{"formula": "Mo(OH)Cl4–MoSi2(110) adsorption system (tetragonal substrate, molybdenum/silicon surface termination)", "xc": "rev-vdW-DF2", "shortest bond from adsorbate Mo to surface Si [Å]": 2.52, "shortest bond from adsorbate Mo to surface Mo [Å]": 3.00, "shortest bond from adsorbate Cl to surface Si [Å]": 2.69, "shortest bond from adsorbate Cl to surface Mo [Å]": 2.47, "shortest bond from adsorbate O to surface Mo [Å]": 2.09, "longest Mo-Cl bond length within the adsorbate [Å]": 2.55}